Computed values

RhCl(CO)* → RhCl* + CO* on Rh(211) precovered with 15.0 O atoms/nm² (supercell area of 1.07 nm²) was studied in harmonic transition-state theory on optB88-vdW//rev-vdW-DF2 (remark: the same calculation in rev-vdW-DF2 missed its lab check on clean surfaces' barriers; the surface itself rearranges; the layer rearranges into a higher form than its reference, and a lower one may exist; an adsorbed state may be short-lived; the search may have missed a lower arrangement of the layer), where its log10 of the backward rate constant in site⁻¹ s⁻¹ at 300 °C and unit coverages equals 2.1. Within transition-state theory on r²SCAN+rVV10, Ni/Ir(111) (single adatom, B step, triangular microfacet) (remark: this method missed its lab check on barriers; the search for paths was incomplete; a saddle lies slightly off the traced path) is found to have a Γ_hop per path for step descent at 25 °C of 19000 s⁻¹, a Γ_hop per path for step descent at 100 °C of 840000 s⁻¹, a Γ_hop per path for step descent at 250 °C of 6.3e+07 s⁻¹ and a Γ_hop per path for step descent at 400 °C of 6.9e+08 s⁻¹.